DFT results

When In3Al2Sb2As3 (R3m) is calculated with r2SCAN meta-GGA, the wavenumber of the lowest-lying optical phonon at the Brillouin zone centre (negative if imaginary) is 30.65 cm-1.
We ran SevenNet-l3i5+D3(BJ) (machine-learned potential) on Sr2Mg3O5 (Immm) (-0.8% [001] uniaxial strain) and found that its E_strain is 0.486 meV atom⁻¹ and its uniaxial stress (+ tensile, − compressive) is -1.522 GPa.
When Hf2VMo2 (R-3m) is calculated with PET-MAD-S 1.6 (machine-learned potential), the ΔEf is 0.01 eV/atom.
When Zn2Cd2Se2TeS (P1) is calculated with PET-OMat-S+D3(BJ) (machine-learned potential) (remark: without LO-TO splitting), the maximum zone-center phonon frequency (no LO-TO splitting) is 291 cm-1.